LAK on r2SCAN geometries predicts that an In atom (bonded to 5 O; to 6 O without the defect; 2.97 Å from the defect) at interstitial H (charge +1; as a hydroxyl; nearest metals In at 2.8 Å, Zn at 2.9 Å, In at 3.0 Å, Zn at 3.0 Å and In at 3.1 Å) in a-InGaZnO4 at a low density of 5.24 g/cm³ (remark: such values missed their lab check, which had only other elements; a learned potential made the glass; includes a lasting rearrangement of the glass) has a C_Q (e²qQ/h) of ¹¹⁵In of 269 MHz.